compound  symmetry  system  functional  remark  distance from the Cu atom to its nearest neighbour, F (charge +2) [Å]  displacement of the Cu atom from the lattice site (charge +2) [Å]  distance from the Cu atom to its nearest neighbour, F (charge +1) [Å]  displacement of the Cu atom from the lattice site (charge +1) [Å]  distance from the Cu atom to its nearest neighbour, F (charge 0) [Å]  displacement of the Cu atom from the lattice site (charge 0) [Å]
α-AlF3  R-3c  Cu on Al's site  DD-RSH-CAM  this charge state isn't settled  1.74  0.34  1.74  0.23  1.83  0.00